According to RPA+ on r2SCAN's orbitals, Au_{i} diffusion in polar orthorhombic HfO2 (q=+3) (remark: this method missed its lab check) has a [0 0 1] migration barrier of 1.92 eV.
At the RPA+ on HSE06's orbitals level, Co_{i} diffusion in rutile SnO2 (q=+2, unpaired electrons: 3) (remark: this method missed its lab check) shows a [0 0 1] migration barrier of 0.26 eV.
According to CCSD(T) embedded in RPA+, B migration by the interstitial mechanism in La2O3 (hexagonal, charge +3) (remark: The lowest form's or the saddle's largest moves, in the smaller cell and then in HSE06, add up to over 0.8 Å, so HSE06's value is less sure; this method missed its lab check) has a barrier height for (0 0 1) in-plane migration of 1.18 eV.
According to r2SCAN on a learned potential's paths, oxygen diffusion via vacancies in β-PbO2 (path: the easiest) has a migration energy of 0.85 eV.
At the DFT-HSE06 level, Fe_{i} diffusion in β-Ga2O3 (q=+2, unpaired electrons: 4) (remark: In earlier runs, with structures that HSE06 relaxed itself, its barrier was 0.40 eV, so r2SCAN's may not suit this or the later methods; this method missed its lab check) shows a [0 1 0] migration barrier of 0.11 eV.
According to DFT-r2SCAN, gallium-vacancy-assisted migration of gallium-site germanium in wurtzite GaN (q=-2) has a migration energy for two-dimensional diffusion in the (0 0 1) plane of 2.58 eV, a highest TS energy among impurity hops of 2.58 eV and an upper-bound estimate of the three-dimensional migration energy barrier of 3.20 eV.
According to DFT-HSE06, Cl migration by the interstitial mechanism in GaP (F-43m) (zinc-blende, charge -1) has a migration barrier for 3D diffusion of 0.69 eV.
According to RPA+ on HSE06's orbitals, Si_{i} diffusion in bixbyite In2O3 (q=+4) (remark: this method missed its lab check) has an activation energy for 3D migration of 2.41 eV.
At the DFT-r2SCAN level, Ti_{i} diffusion in zircon-type HfSiO4 (q=+2, unpaired electrons: 2) shows a [0 0 1] migration barrier of 0.29 eV and an upper-bound estimate of the three-dimensional migration energy barrier of 2.74 eV.
At the DFT-HSE06 level, aluminum-vacancy-assisted migration of aluminum-site tin in corundum Al2O3 (q=-2) (remark: 1 of the search's elastic bands or relaxations gave no result, which could hide a lower path) shows a migration energy for two-dimensional diffusion in the (0 0 1) plane of 2.36 eV and a highest TS energy among impurity hops of 1.95 eV.
At the HSE06 on a learned potential's paths level, Gd_{i} diffusion in Gd3Sc5O12 (gadolinium scandium oxide) (Ia-3d) (ion charge: 3, path: the easiest) shows a migration energy of 1.81 eV.
According to DFT-r2SCAN, Au_{i} diffusion in α-quartz SiO2 (q=-1) (remark: this method missed its lab check) has a [0 0 1] migration barrier of 0.38 eV.